Calculated properties

Q: What does r2SCAN+rVV10 give for the reaction In-O-H* + ZnEt2 → In-O-ZnEt* + C2H6 (next cycle's ligand exchange; following O-H* + InMe3 → O-InMe2* + CH4 and then O-InMe2* + H2O → O-InMe(OH)* + CH4 and then O-InMe(OH)* + H2O → O-In(OH)2* + CH4; the grafted In is bonded to one O and one OH of the surface) on hydroxylated α-cristobalite SiO₂(101) (single silanols, 4.9 OH/nm²) (1.63 nm² supercell) (remark: other bonds change too; the starting surface has a lower form)?
A: The d_Zn–O (newly formed bond, final state) is 2.12 Å.

Task: estimate the r²SCAN result for a F_As center in zinc-blende gallium(III) arsenide [F4̄3m] (net magnetization 0 μB (q = +2), 1 μB (q = +1)) (remark: one charge is never the lowest (negative U); such values missed their lab check).
Answer: E_rel (q = +2, from the q = +1 geometry) 0.49 eV, Huang–Rhys S of the final charge state +2 after a vertical transition at the geometry of charge state +1 37, effective phonon energy ħΩ in charge state +2, along the +2/+1 configuration coordinate 13 meV, E_rel (q = +1, from the q = +2 geometry) 0.33 eV, Huang–Rhys S of the final charge state +1 after a vertical transition at the geometry of charge state +2 26 and effective phonon energy ħΩ in charge state +1, along the +2/+1 configuration coordinate 12 meV

Q: What does PBEsol give for the band of the antisymmetric deformation of GeH3 bonded to Ge (2 modes per cell) at the reacting site after the step Ge2H6(g) → Ge2H5* + H* (at two bonded surface atoms (bare Si and bare Si)) on otherwise H-passivated (110) surface of Si (cell area 1.3 nm²) (remark: the product may have lower forms)?
A: The intensity-weighted mean harmonic frequency is 848 cm^-1.

Task: estimate the r2SCAN+rVV10 result for an O vacancy near the interface of amorphous SiO₂ on monolayer MoS₂ (3.5 Å from interface 2 on the amorphous SiO₂ side, site bound to 2 Si, Fermi energy at the valence band edge of the MoS₂ monolayer, chemical potential from molecular O₂) (remark: one site in one model; includes a wider rearrangement of the stack; not converged with the cell's size; not checked against measurements).
Answer: formation energy (q = +2) 5.92 eV and formation energy (q = +1) 6.31 eV

Q: What does CCSD(T)//ωB97X-D3(BJ) give for the gas-phase dissociative electron attachment e⁻ + Mo(NtBu)F → Mo(NtBu)⁻ + F (remark: not checked against measurements; some of this molecule's thresholds have a large triples correction)?
A: The thermochemical threshold at 0 K is 5.39 eV.

Q: What does r²SCAN give for Zn on Hf's site near the interface of amorphous HfO2 on amorphous InGa3Zn2O8 (1.0 Å into the amorphous HfO2 from interface 1, at a site bonded to 5 O, Fermi level at the VBM of amorphous InGa3Zn2O8, against hcp Zn and hcp Hf) (remark: one site in one model; not checked against measurements)?
A: The formation energy (q = 0) is 8.69 eV and the formation energy (q = -1) is 10.09 eV.

Q: What does r²SCAN give for Cl on O's site in amorphous Ga-Zn oxide (Ga:Zn = 1:1) (at an O site originally bonded to Ga at 1.86 Å, Ga at 1.87 Å, Zn at 1.93 Å, Fermi level at the conduction band minimum, against ½Cl2 and ½O2) (remark: a learned potential made the glass; not checked against measurements; one site in one model; in a larger cell the conduction band may take its electrons; the ion has left its site, so it's more like an interstitial near a neutral vacancy)?
A: The defect formation energy, q = -1 is 2.60 eV.

Q: What does r²SCAN give for a free-standing 0.81 nm thick (112) film of Pt2Si [I4/mmm] (4 atomic layers, 300 K, current along [11-1], by projection on atomic spheres)?
A: The fraction of the ballistic conductance carried by layer 1 from the top (Pt/Si) is 28.3 % and the fraction of the ballistic conductance carried by layer 2 from the top (Pt/Si) is 21.7 %.

Task: estimate the PBEsol on rescaled r2SCAN geometries result for (101̄0) cleavage through a layer of substitutional Cd on Al sites in aluminum nitride [P6₃mc] (hexagonal wurtzite, cadmium sheet concentration 1.62 atoms per nm² or 1 for every 4 primitive 2D cells, uncharged cell, split between atomic planes spaced 1.79 Å, each surface exposing both Al and N) (remark: not checked against measurements; may depend on the slab's thickness).
Answer: change in relaxed cleavage energy per cadmium atom (energy of segregation from the crystal to the cleaved surface, negative means embrittlement) -1.81 eV, relative change in relaxed cleavage energy compared with the pristine crystal -10.0 % and Griffith work of fracture after relaxation (both fracture surfaces together) 4.22 J/m²

Task: estimate the rev-vdW-DF2 result for a bilayer of HfSSe (S-Hf-Se from the bottom) on HfSe₂ in AbC AcB stacking (stacking listed bottom to top, anions in uppercase, layers strained to a common in-plane lattice constant) (remark: not checked against measurements).
Answer: VBM relative to the vacuum level above -5.561 eV and CBM energy referenced to the top-surface vacuum level -5.213 eV

Q: What does r2SCAN+rVV10//rev-vdW-DF2 give for the reaction Ru(acac)2(CO)2* → Ru(CH3C(O)CC(CH3)O)(acac)(CO)2* + H* on Al-terminated RuAl(100) precovered with 1.9 CH3CH(CH2)CH3 per nm² (1.61 nm² cell, acac: acetylacetonate) (remark: the same calculation in rev-vdW-DF2 missed its lab check on clean surfaces' barriers; any barrier to entering the layer is left out)?
A: The E_TS − E(gas-phase reactant) is -3.21 eV.

Task: estimate the PBEsol ΔSCF on r2SCAN+rVV10 geometries result for a C atom (in C2H3O2; bonded to 2 O and C) of reacted acetic acid (split into C2H3O2 (on Al) and H (on O)) on bare non-crystalline Al₂O₃ (adsorbed at a surface density of 0.90 × 10¹⁴ per cm²) (remark: not checked against measurements; one small patch, and a learned potential made the glass; other products may be lower; less sure, as electrons probably drifted into a level that the hole pulls down).
Answer: BE(C 1s) − BE(C 1s, C bonded to 2 O and C in AcOH gas) -0.77 eV

Q: What does HSE06 ΔSCF on r2SCAN+rVV10 geometries give for a Sn atom (in C4H13N2OSn; bonded to 2 N and O, and to 2 O of the surface) of the adsorbed product of the step O-Sn(NMe2)3* + H2O → O-Sn(NMe2)2(OH)* + HNMe2 (earlier: Sn(NMe2)4 binds at O-H and loses NMe2 as HNMe2) on hydroxylated wurtzite ZnO(0001), with 5.6 bridging OH per nm² (coverage 0.92 per nm²) (remark: its lab check passed, but had no case like this; the slab has an unscreened polarization field; the slab's own field lowers the top's lines by roughly 0.2 eV against the substrate's; its calibration, in a metal, may not carry over; the product may have lower forms)?
A: The binding energy E_b of the tin 3d5/2 level with respect to the vacuum level of the surface without adsorbates (calibrated to one measured line) is 489.38 eV.

Q: What does DLPNO-CCSD(T)/CBS//B3LYP-D4 plus ωB97M-V/SMD solvation give for F⁻-induced Si–O bond scission in Si(CH₃)(OH)₂–OSiH₃ (low-k SiCOH cluster model) in aqueous solution (with 2 extra explicit water molecules and 1 M etchant, via an associative route) (remark: this method missed its lab check; the change with temperature is unreliable)?
A: The log10(k_Eyring/s⁻¹) per bond at 80 °C with 1 mol/L etchant is 4.2.

Task: estimate the r²SCAN result for S on Sb's site at the Ga core of the 30° Shockley partial in GaSb [F-43m] (Burgers vector 1/6⟨112⟩, line along ⟨110⟩, glide plane (111), core structure: glide set, with its core atoms paired along the line, one defect per 17.3 Å of line).
Answer: d_min(S–X) in bulk, X = any neighboring atom, charge state +1 2.54 Å and net charge on the sulfur atom from Löwdin population analysis, for the bulk defect with total charge +1 -0.11 e

Task: estimate the PBEsol ΔSCF on r2SCAN+rVV10 geometries result for a C atom (in C3NiO3; bonded to O and Ni; one of 3 alike) of the adsorbed product of the step Ni(CO)4 → Ni(CO)3* + CO* on clean (111) surface of aluminum (adsorbed at a surface density of 0.91 × 10¹⁴ per cm²) (remark: not checked against measurements; the product may have lower forms).
Answer: C 1s BE shift (adsorbate-free surface WF added, ref. C bound to O and Ni in Ni(CO)₄ gas) -3.41 eV

Task: estimate the r²SCAN result for Al replacing Si at the coincidence heterointerface of the tetragonal polymorph of WSi₂, (110) face, and the N-terminated (111) face of TiN (solute at its lowest-energy site, one per 0.71 nm², with TiN strained 1.2% and 0.4% to fit a 4:9 surface-cell match at 0.2° rotation) (remark: an idealized interface, with no sites tried inside the TiN).
Answer: nearest N neighbour distance from the Al solute 1.93 Å, nearest W neighbour distance from the Al solute 2.52 Å, Bader charge on the Al solute atom 2.28 e, m_Hirshfeld of the Al solute 0.00 μ_B and Voronoi volume of the Al solute 12.9 Å^3

Q: What does r²SCAN give for a Ga atom (bonded to 4 O at 1.82 to 1.86 Å) in amorphous Ga2O3 (defect-free, quenched sample 7) (remark: such values missed their lab check; a learned potential made the glass; the sign means little, as η is near 1)?
A: The gallium-71 quadrupolar coupling C_Q is 10.8 MHz and the η_Q is 0.93.

Q: What does r²SCAN give for interphase-boundary diffusion of O along coincidence-matched Ru(0001)/Ti-terminated TiN(111) (16:13 coincidence cell, rotation angle 13.9°, TiN strained by 0.3% and 0.3%) (remark: this method missed its lab check; an idealized interface)?
A: The activation energy for diffusion along [21̄1̄0] (including any defect formation energy) is 1.75 eV, the activation energy for diffusion along [011̄0] (including any defect formation energy) is 1.75 eV, the activation energy in the easiest direction minus the bulk value is 0.61 eV and the Q_gb,min − Q_bulk + E_seg is -3.13 eV.

Q: What does binary-encounter-Bethe (BEB) theory on G0W0 levels//ωB97X-D3(BJ) give for gaseous Mo(C4H6) (name: (butadiene)molybdenum) (remark: not checked against measurements; a ground state's spin is unsure)?
A: The total electron impact ionisation cross-section at 50 eV is 19.8 Å², the total electron impact ionisation cross-section at 70 eV is 20.1 Å², the total electron impact ionisation cross-section at 100 eV is 19.0 Å², the total electron impact ionisation cross-section at 200 eV is 14.6 Å², the total electron impact ionisation cross-section at 500 eV is 8.36 Å² and the total electron impact ionisation cross-section at 1000 eV is 5.02 Å².

Q: What does PBEsol give for the band of the bend of OH bonded to two Zn (mixed with the W-F stretch of F bonded to W; the lower in wavenumber of 2 such; one mode per cell) at the reacting site before the step O-H* + O-WF5* → (O)2WF4* + HF (earlier: WF6 binds at O-H and loses F as HF) on a-InGaZnO₄ with 6.9 surface OH sites per nm² (cell area 1.2 nm²) (remark: such values missed their lab check in r2SCAN+rVV10; one small patch, and a learned potential made the glass)?
A: The harm. freq. is 666 cm^-1.

Task: estimate the HSE06 result for interstitial Ag diffusion in argutite (germania) (path: the lowest for long-range travel along one line, charge +1) (remark: not checked against measurements).
Answer: diffusion energy barrier 0.21 eV

Task: estimate the optB88-vdW//rev-vdW-DF2 result for the reaction AlH* → Al* + H* on Al-terminated D023-ZrAl3(110) (remark: the same calculation in rev-vdW-DF2 missed its lab check).
Answer: activation energy (E_a) relative to the adsorbed reactant state 0.36 eV

Q: What does ωB97X-D3(BJ) give for the transition state for the gas-phase silylation reaction RuCl₄ + SiHCl₃ → Ru(SiCl₃)Cl₃ + HCl (S = 0 pathway)?
A: The r_H–Cl (forming bond) is 1.98 Å and the Mayer bond order between the bond-forming H and Cl atoms is 0.10.

Task: estimate the rev-vdW-DF2 result for the reaction Mo(CH2CHCHCH2)3* → Mo(CH2CHCHCH2)2(CH2CHCCH2)* + H* on Mo(110) precovered with 11.4 O per nm² (1.75 nm² cell) (remark: this method missed its lab check on clean surfaces' barriers; the layer has a lower arrangement that the search missed; the barrier may be far too high, as the path may not begin at the reactant's lowest pose; the layer rearranges into a higher form than its reference, and a lower one may exist).
Answer: activation energy (E_a) relative to the adsorbed reactant state 1.38 eV

Task: estimate the harmonic transition-state theory on r2SCAN+rVV10//rev-vdW-DF2 result for the reaction AlI3* → AlI2* + I* on Al/Rh-terminated RhAl(110) precovered with 15.8 Rh per nm² (1.01 nm² cell) (remark: the same calculation in rev-vdW-DF2 missed its lab check on clean surfaces' barriers; the surface itself rearranges; may be too fast, as any rise to the separated fragments isn't counted).
Answer: log10 of the reaction probability per gas-surface collision at 300 °C 0.0

Q: What does r2SCAN on r2SCAN+rVV10 geometries give for N impurity replacing O at the 180° DW on (010) in the polar o-phase (Pca2_1) of HfO₂ (with the tetragonal pattern kept and the polar layers in register, at -2% biaxial strain across the polar axis, charge -1, defect at (0.25, 0.75, 0.25) of the non-polar parent's cell, 3-fold O site, one defect per 52 Å² of wall, wall moving with oxygen staying in its cation tetrahedron) (remark: not checked against measurements)?
A: The domain-wall propagation barrier in the absence of the defect, at equal wall area is 0.190 eV.

Q: What does HSE06 give for near-interfacial O_i defect in an a-HfO₂/a-In₃GaZn₂O₈ stack (0.5 Å into the amorphous In₃GaZn₂O₈ layer from interface #2, charge-0 geometry bonded to 1 Hf + 1 O + 2 Zn, charge--2 geometry bonded to 2 Hf + 1 Zn) (remark: one site in one model; the defect moves or rebonds away from this site)?
A: The spin-only total magnetic moment of the supercell, charge state -2 is 0.00 μ_B, the d(O–Zn), shortest bond of the O atom, q = -2 is 1.983 Å and the q_IAO(O), charge state -2 is -0.90 e.

Q: What does ωB97X-D3(BJ) give for the transition state for gas-phase ligand exchange between ReF₆ and SiH(CH₃)₃ to give ReHF₅ and SiF(CH₃)₃ (doublet reaction channel)?
A: The r_Si–F (forming bond) is 2.18 Å and the Mayer bond order between the bond-forming Si and F atoms is 0.26.

Task: estimate the r2SCAN+rVV10 result for (111)-oriented polar orthorhombic Hf₀.₅Zr₀.₅O₂ (space group Pca2_1) between short-circuited (0001)-oriented ruthenium electrodes (6 cation planes thick, ordered alloy, hcp Ru strained to fit the film, abrupt single-domain model, polarization counted from cubic fluorite, with Ta in place of the metal of the electrode's first plane at its top interface) (remark: not checked against measurements; an electrode reconstructed; such voltages were far off in lab checks, mostly with the wrong sign).
Answer: built-in bias from the top-minus-bottom electron barrier difference at zero electric displacement -0.62 V

Task: estimate the optB88-vdW//rev-vdW-DF2 result for the reaction Co(CH3CH(CH2)NC(CH3)NCH(CH3)CH3)* → Co* + CH3CH(CH2)NC(CH3)NCH(CH3)CH3* on Co/Si-terminated CoSi(100) precovered with 15.4 Si per nm² (1.56 nm² cell) (remark: this method puts whole depositions too far uphill; the surface itself rearranges; the layer rearranges into a higher form than its reference, and a lower one may exist; the layer rearranges into a lower form than its reference; an adsorbed state may be short-lived; the layer is metastable).
Answer: reaction energy relative to isolated adsorbed species, without coadsorbate interactions -0.70 eV

Q: What does r2SCAN+rVV10 give for the ligand transfer F* + HCOOH → HCOO* + HF, which hands HCOO to a top In atom (originally bonded to 6 F) on InF₃ surface with (011̄2) orientation (1.17 nm² surface cell) (remark: the product has a lower form)?
A: The change in zero-point energy from the separated reactants to the separated products is -0.11 eV.